First-principles data

r²SCAN-D4//ωB97X-D3(BJ) run on pre-reaction complex of the gas-phase ligand exchange IrF₆ + Ga(CH₃)₃ → Ir(CH₃)F₅ + Ga(CH₃)₂F, quartet (remark: not checked against measurements; strong spin-orbit coupling is left out) finished: enthalpy at 298 K relative to the separated reactants = -118.2 kJ/mol